DFT results

[r2SCAN meta-GGA] Zr-Rh-Pd-Au compound ZrRhPdAu (Pmmm, no. 47), uniaxial [010] strain of -1.6% (remark: without LO-TO splitting): top zone-centre optical mode = 197 cm^-1
[SevenNet-l3i5 (machine-learned potential)] Hf₂Zr₂CN₃ (P3m1, no. 156) (remark: without LO-TO splitting): top zone-centre optical mode = 700 cm^-1
[DFT (PBEsol)] Al₂NP (P3m1, no. 156), biaxially strained by -0.5% in the (0001) plane (remark: without LO-TO splitting): top zone-centre optical mode = 719 cm^-1
[DFT (PBEsol)] V-Cu compound VCu₃ (I4/mmm, no. 139), in the unit cell of VNi₃ (remark: without LO-TO splitting): top zone-centre optical mode = 333 cm^-1
[rVV10] InGaS₃ (indium gallium sulfide) (Cmc2₁, no. 36), uniaxial [100] strain of -3% (remark: without LO-TO splitting): top zone-centre optical mode = 361 cm^-1
[DFT (PBEsol)] SrW₂O₆ (strontium tungsten oxide) (C2/m, no. 12), biaxially strained by -1% in the (001) plane (remark: without LO-TO splitting): top zone-centre optical mode = 768 cm^-1
[r2SCAN meta-GGA] HfPb₂GeO₈ (Immm, no. 71) (remark: without LO-TO splitting): top zone-centre optical mode = 761 cm^-1
[r2SCAN meta-GGA] Mo-W-V compound MoWV₄ (F4̄3m, no. 216) (remark: without LO-TO splitting): top zone-centre optical mode = 452 cm^-1
[DFT (PBEsol)] Y₂ScAlS₆ (yttrium scandium aluminum sulfide) (R3, no. 146) (remark: without LO-TO splitting): top zone-centre optical mode = 345 cm^-1
[DFT (PBEsol)] double perovskite MgLa₂GeO₆ (remark: without LO-TO splitting): top zone-centre optical mode = 706 cm^-1
[MACE-MPA-0 (machine-learned potential)] Ge6STe5 (C2/m) (remark: without LO-TO splitting): top zone-centre optical mode = 186 cm^-1
[HSE06 hybrid DFT] Rh-Ni-Al compound RhNi₂Al₃ (P3̄m1, no. 164) (remark: without LO-TO splitting): top zone-centre optical mode = 348 cm^-1